Calculated properties

According to r2SCAN meta-GGA, Zn2(SeO4)(TeO3) (space group #4) has a main component Vzz of the EFG tensor at Te of -49.3 ×10²¹ V/m², a Te-site field-gradient asymmetry parameter of 0.14, a main component Vzz of the EFG tensor at Se of -1.57 ×10²¹ V/m² and a Se-site field-gradient asymmetry parameter of 0.58.

According to r2SCAN meta-GGA, Sc3Zr3MnTe2 (space group #189) has an imaginary part of the interband dielectric function at 3 eV of 12 and an imaginary part of the interband dielectric function at 5 eV of 9.0.

According to r2SCAN meta-GGA, BaAgF5 (space group P-1) has a B0 of 37 GPa.

According to r2SCAN meta-GGA, BaPt2In9 (space group #191) has a hyperbolic spectral bandwidth Δ(ħω) of 0.00 eV and an average interband ε₂ between 800 and 2500 nm of 56.

According to r2SCAN meta-GGA, CaBiRuO6 (space group #163) has a main component Vzz of the EFG tensor at O of -7.66 ×10²¹ V/m², an O-site field-gradient asymmetry parameter of 0.88, an O quadrupolar coupling magnitude of 4.74 MHz and an O NQR frequency ν_NQR (highest line) of 1.28 MHz.

At the r2SCAN meta-GGA level, CsNaTcF6 (space group P-31c) shows an average Bader volume per Cs atom of 37.5 Å^3, an average Bader volume per Na atom of 8.4 Å^3, an average Bader volume per Tc atom of 10.6 Å^3 and an average Bader volume per F atom of 17.3 Å^3.

According to r2SCAN meta-GGA, MgPtZn (space group P-6m2) has a real part ε1 of the complex permittivity for 633 nm light of -3.7 and an Im(ε) at 633 nm of 17.

At the r2SCAN meta-GGA level, Sc2NiOs3 (space group #166) shows a (ρλ)_max (worst transport axis) of 40.7 ×10⁻¹⁶ Ω m².

At the r²SCAN+rVV10 level, tetradymite (Bi14Te13S8) shows a G of 17.7 GPa, a Young's modulus of 44.3 GPa, a Poisson's coefficient ν of 0.25, a theoretical density of 7.23 g cm⁻³, a bulk modulus (K) of 26.4 GPa and a universal elastic anisotropy index of 1.9.

At the r2SCAN meta-GGA level, TbWB4 (space group #55) shows a heat of formation of -0.65 eV/atom.

At the r²SCAN+U level, LiBaCoF6 (space group P21/c) shows a VB1–VB2 splitting in the spin channel of the VBM of 0.00 eV.

At the r²SCAN+U level, CeBi2O4Te (space group #123) shows an imaginary part of the interband dielectric function at 0.5 eV of 2.0, an imaginary part of the interband dielectric function at 0.75 eV of 3.0, an imaginary part of the interband dielectric function at 1 eV of 3.0, an imaginary part of the interband dielectric function at 1.25 eV of 3.9, an imaginary part of the interband dielectric function at 1.5 eV of 3.4 and an imaginary part of the interband dielectric function at 2 eV of 5.7.

According to r2SCAN meta-GGA, Sc8MgZr2 (space group C2/m) has a C44 of 47.9 GPa, a C55 of 20.0 GPa, a C66 of 47.3 GPa, a C15 of -10.5 GPa, a C25 of 0.0 GPa and a C35 of 11.3 GPa.

At the r2SCAN meta-GGA level, La2NiC4 (space group Ibam) shows an optical absorption per unit volume of a small spherical particle in water between 400 and 700 nm of 21 μm²/μm³ and an optical absorption per unit volume of a small spherical particle in water between 700 and 1350 nm of 8.3 μm²/μm³.

According to r²SCAN+rVV10, NBrCl (space group #2) has a number of 2p electrons per nitrogen atom in filled states of 3.0, a DOS-weighted average of E − E_VBM over occupied N 2p states of -5.06 eV, a number of 4p electrons per bromine atom in filled states of 4.8, a DOS-weighted average of E − E_VBM over occupied Br 4p states of -1.92 eV, a number of 3p electrons per chlorine atom in filled states of 5.0 and a DOS-weighted average of E − E_VBM over occupied Cl 3p states of -2.86 eV.

According to r2SCAN meta-GGA, Pr2SiO4Te (space group Pbcm) has an average Bader volume per Pr atom of 17.8 Å^3, an average Bader volume per Si atom of 2.8 Å^3, an average Bader volume per O atom of 13.9 Å^3 and an average Bader volume per Te atom of 37.3 Å^3.